Simulation summary

| Crystal | Space group | Case | Theory | Result |
|---|---|---|---|---|
| GaAlNSb (0 1 0) surface | Cc | 11.2 Å slab | MS1 | ionization potential 4.56 eV |
| HfZr2N (11-20) surface | R-3m | 4.8 Å slab | HLE17 | density of states within about 0.2 eV of the Fermi level 1.117 states/eV per atom |
| D022 vanadium trialuminide | I4/mmm | rhodium-on-aluminum substitution (site 2 of 2), 1 of 27 replaced | SevenNet-0 (machine-learned potential) | substitution energy -1.77 eV |
| Pd2Zn5 | P4/mbm | - | HSE06 | computed band gap 0.00 eV |
| La2Pt3Ga4Al | P-4m2 | hafnium-on-lanthanum substitution, 1 of 8 replaced | r²SCAN | lattice constant a 4.218 Å; lattice constant c 10.85 Å; mean distance from the doped site to its 16 nearest neighbours 3.286 Å; change in volume per atom -1.877 % |
| B3 beryllium sulfide | - | rhodium-on-beryllium substitution, 1 of 27 replaced | PBEsol | net spin moment of the cell 3 μB; largest spin moment on one atom 1.349 μB |
| silver selenate (Ag2SeO4) | Fddd | zinc-on-silver substitution, 1 of 8 replaced | r²SCAN | lattice constant a 5.784 Å; lattice constant b 10.72 Å; lattice constant c 12.80 Å; change in volume per atom -4.244 % |
| AgBC4PN3 | R3m | - | HSE06 | volume 20.9 Å³ per atom |